First-principles data

gaseous Si2H6 (name: disilane) was studied in ωB97M-V//ωB97X-D3(BJ) (remark: not checked against measurements; the ion is at best metastable), where its adiabatic electron affinity equals -0.55 eV and its anion vertical detachment energy equals 0.62 eV. the gas-phase dissociative ionization e⁻ + Se(OEt) → Se + OEt⁺ (rearranged) + 2 e⁻ was studied in ωB97M-V//ωB97X-D3(BJ) (remark: not checked against measurements), where its thermochemical threshold energy at 0 K equals 8.61 eV.